First-principles data

| Compound | Space group | Case | Theory | Remark | Result | observed |
|---|---|---|---|---|---|---|
| Hf3TaC4 | P4/mmm | - | PBEsol | - | electronic density of states near the Fermi level (within about 0.4 eV) 0.206 states/eV per atom | - |
| monoclinic InCu3O2 | P2, No. 3 | (100) surface plane, 13.7 Å slab | PBE | - | surface energy per unit area 0.41 J m-2 | - |
| rhombohedral lanthanum gallate | R-3c, No. 167 | (11-20) surface plane, 8.3 Å slab | PBEsol | - | E_vac − E_CBM 3.50 eV | - |
| lonsdaleite silicon | - | - | GFN1-xTB (tight binding) | - | shear modulus (VRH average) 44.74 GPa; VRH Young's modulus 113.8 GPa; elastic modulus C11 150.6 GPa; elastic modulus C12 53.54 GPa; elastic modulus C13 41.95 GPa; elastic modulus C33 171.0 GPa | Si (Fd-3m): shear modulus = 64.1 GPa, Young's modulus = 169 GPa (along cantilever length) |
| orthorhombic MgZn3O4 | Amm2, No. 38 | (010) surface plane, 11.9 Å slab | PW91 | doubtful: it includes the strain energy of another functional's geometry | surface energy per unit area 2.57 J m-2 | - |
| trigonal AuCu2 | P-3m1, No. 164 | - | PBE | - | electronic density of states near the Fermi level (within about 0.2 eV) 0.298 states/eV per atom; mean magnitude of the group velocity on the Fermi surface 10.65 10⁵ m/s | - |
| Au3CuBi2In2Sn | P3m1 | - | PBE | - | average volume per atom 25.3 A^3/atom | - |
| monoclinic NiCu2Al3 | P2/m, No. 10 | Li replacing Ni (Li_Ni), 1/4 substitution | PBE | - | substitutional energy 1.17 eV | - |
| rhombohedral Ge3C | R3m, No. 160 | (11-20) surface plane, 5.5 Å slab | PBE | - | calculated electronic band gap 0.00 eV | - |
| trigonal Sn3S5Se | P3m1, No. 156 | As replacing S (As_S) (site 2 of 5), 1/20 substitution | PBE+D3(BJ) | - | substitutional energy 2.03 eV | - |
| rhombohedral BiAlO3 | R3c | Hg substituting for Al, 1 in 8 | PBEsol | - | cell parameter a 5.463 Å; c-axis lattice parameter 13.36 Å; avg. dopant–NN distance (6 neighbors) 2.319 Å; relative change in volume per atom 4.676 % | - |
| tetragonal SnPbSeTe | I-4m2, No. 119 | - | SevenNet-l3i5 (machine-learned potential) | - | formation enthalpy -0.40 eV per atom | - |